DFT results

Formula & Case & Functional & Remark & Result \\
\hline
a 3-atom In cluster on W(110), with half a layer of O in threefold hollows (2×1) & lowest form found, unreacted with the surface & RPBE & the same calculation in r2SCAN+rVV10 missed its lab check & energy released per atom when isolated adatoms aggregate into the cluster (positive if exothermic) -0.01 eV; energy required to detach a single atom from the cluster onto the bare surface as an isolated adatom -0.03 eV; energy released per atom on forming the adsorbed cluster from free gas-phase atoms (positive if exothermic) 2.07 eV \\
zinc-blende SiGe & palladium-for-silicon substitution, an ordered alloy, charge +1, spin 1/2, about C3v symmetry, nucleus: Si with 4 Ge at 2.40 Å, 10.02 Å from the atom with the most spin, mean of 3 alike & PBEsol on HSE06 geometries & sensitive to the k-mesh & local spin population from Voronoi analysis 0.009 electrons \\
rearranged fluorinated (0001) surface of hexagonal La2O3, with F, after uptake of 0.8 HF per nm² & lateral cell area of 1.20 nm² & r2SCAN+rVV10 & a rebuilt layer, which a real surface needn't reach & q_H from Bader charge analysis, averaged over added H with 1 O in the first coordination shell 0.55 e; mean H-O bond length for added H bonded to 1 O 0.962 angstrom \\
Ba,W-codoped polar orthorhombic Hf0.5Zr0.5O2 (Pca2₁) with 6.25% Ba and 6.25% W on the cation sites & cell relaxed to zero stress, single Hf14Zr14Ba2W2O64 SQS, lowest-energy polarization inversion path found with no imposed uniformity, 32 f.u. & r2SCAN+rVV10 & - & volume per cation site at the transition state 34.83 Å^3; calculated VBM–CBM gap (at the transition state) 2.99 eV \\
Mg on Hf's site near the interface of amorphous HfO2 on amorphous InGaZn4O7 & 0.7 Å into the amorphous HfO2 from interface 1, at a site bonded to 5 O & HSE06 & one site in one model & net spin moment, q = +2 0.00 Bohr magnetons; minimum bond length at the Mg atom (Mg–O bond), charge state +2 1.932 angstrom; atomic charge of Mg in the intrinsic atomic orbital basis, charge state +2 1.63 e \\
decomposition of chemisorbed or physisorbed CHCCCH to surface-bound CHCCC and H on Al/Ru-terminated RuAl(110) & - & harmonic transition-state theory on RPBE//rev-vdW-DF2 & - & log10 of the rate constant of the forward reaction in s⁻¹ at 200 °C 4.8; log10 of the rate constant of the forward reaction in s⁻¹ at 300 °C 6.3; log10 of the rate constant of the forward reaction in s⁻¹ at 400 °C 7.4; log10 of the backward rate constant in site⁻¹ s⁻¹ at 300 °C and unit coverages 7.3; log10 of the reaction probability per incident gas molecule at 300 °C 0.0 \\
[Zr(C6H4NO2)(OH)3(H2O)] dissolved in water & distorted octahedral, singlet, ligand bound by 1 carboxyl O and 1 ring N; ligand, in any protonation state: picolinate & ωB97M-V/SMD//B3LYP-D4 with no outer waters & - & IAO partial charge of Zr 1.70 e; intrinsic atomic orbital charge on the picolinate ligand -0.49 e; IAO charge per coordinated OH group (avg.) -0.45 e; intrinsic atomic orbital (IAO) charge of the aqua ligand 0.16 e; partial charge on the most positive H atom from intrinsic atomic orbital analysis 0.437 e \\
zinc-blende GaAs & pair made of an oxygen-for-arsenic substitution and a missing arsenic atom, net magnetization 0 μB (q = +2), 1 μB (q = +1), metastable geometry for q = +2 & HISS & one charge is never the lowest (negative U); this method missed its lab check & charge-state transition level (2+/+) referenced to the VBM 0.71 eV; charge-state transition level (2+/+) under the CBM 1.01 eV \\
alpha-Al2O3 & pair made of a gallium-for-aluminum substitution and a zinc-for-aluminum substitution, charge +1, spin 1, about C1 symmetry, nucleus: O with 3 Al at 1.87 to 1.96 Å and 1 Zn at 1.92 Å, 2.76 Å from the atom with the most spin & r2SCAN on HSE06 geometries & HSE06, which gave the structure, may spread the hole too far; in a test radical the isotropic part was over 25% off the all-electron value & isotropic ¹⁷O HFCC -14.4 MHz; anisotropic part b of the ¹⁷O hyperfine interaction (A∥ = a_iso + 2b) -14.0 MHz \\
an As vacancy near the interface of Al2O3 on cation-terminated In0.5Ga0.5As(001) & 2.0 Å into the In0.5Ga0.5As from interface 1, the upper cation-terminated (001) face of In0.5Ga0.5As against Al2O3, at a site bonded to 2 Ga + 2 In & HSE06 & one site in one model; one charge is only metastable; includes a wider rearrangement of the stack; this method missed its lab check & optical (vertical) defect level for charge +1 → 0, referenced to the valence band edge of In0.5Ga0.5As 1.34 eV; energy gained by relaxing the defect in charge state 0 from the geometry of charge state +1 0.63 eV; optical (vertical) defect level for charge 0 → +1, referenced to the valence band edge of In0.5Ga0.5As 0.16 eV; energy gained by relaxing the defect in charge state +1 from the geometry of charge state 0 0.55 eV; ΔQ between the relaxed geometries of charge states +1 and 0 8.9 amu^½ Å \\
monoclinic ZrO2(-111) hydroxylated to 4.5 bridged OH groups/nm² & C atom (bonded to 2 H and 2 C; one of 2 alike) of intact adsorbed Ru(EtCp)2, areal coverage of 0.75 per square nanometer & r2SCAN+rVV10 & - & length of the C–H bond 1.10 angstrom; shortest C–C bond length 1.50 angstrom; maximum C–C bond length 1.52 angstrom; vertical position with respect to the top non-H surface atom prior to adsorption 2.8 angstrom \\
wurtzite GaN & pair made of a lithium-for-gallium substitution and a magnesium-for-gallium substitution, charge -1, spin 1, about Cs symmetry, nucleus: Ga with 4 N at 1.95 Å, 5.99 Å from the atom with the most spin & HSE06 & - & e²qQ/h for ⁶⁹Ga 0.38 MHz; local spin population from Voronoi analysis -0.002 electrons; l = 0 projected spin population in the atom's PAW sphere -0.001 electrons; p-orbital spin population in the atom's PAW sphere -0.001 electrons \\
amorphous indium-gallium oxide (2:1 In:Ga) & In atom (bonded to 6 O; 3.87 Å from the defect) at an O vacancy holding one H (charge -1; as H on metal; the missing O was bonded to 2 In and 2 Ga; nearest metals In at 1.6 Å, In at 2.0 Å, Ga at 2.2 Å, Ga at 3.0 Å and Ga at 3.3 Å) & HSE06 on r2SCAN geometries & such values missed their lab check, which had only other elements; a learned potential made the glass; it may ionize in a larger cell; metals trap two of the electrons, and in HSE06 such forms are almost never as stable as charge +1; includes a lasting rearrangement of the glass & C_Q(¹¹⁵In) 230 MHz \\
substrate-free HfO2 film 6 cation layers thick, cut parallel to the (111) plane of the monoclinic P21/c crystal & adsorbate-free, 2 Y substituted for Hf and 1 O removed per 49 Å² cell, Y one cation layer below the outermost & LDA on r2SCAN+rVV10 geometries & the same calculation in r2SCAN+rVV10 missed its lab check & yttrium segregation energy with respect to the slab center (negative values favor segregation) -0.566 eV per Y \\
bare bixbyite Y2O3(111) surface & top Y atom (originally bonded to 5 O) carrying 3 Cl and 1 PEt3 (the surface has 3 H on its O atoms), lateral cell area of 1.94 nm² & r2SCAN+rVV10 & a state may be metastable & Bader net atomic charge (NAC) of Y 2.15 e; net Bader charge of all ligands -2.39 e; outward shift of the Y atom 0.83 angstrom; length of the shortest bond between Y and a surface atom 2.15 angstrom; no. of Y-surface bonds left 3 \\
C2H4O2 binding to [TiO(C2H4O2)(H2O)4]²⁺ in water (giving [TiO(C2H4O2)2(H2O)3]²⁺ + H2O) & ligand, in any protonation state: acetate & PBE0-D3(BJ)/SMD//B3LYP-D4 with no outer waters & not checked against measurements, and ωB97M-V/SMD's mean absolute error on binding constants is 9.3 log units & decimal logarithm of the equilibrium constant K at 25 °C -2.3 \\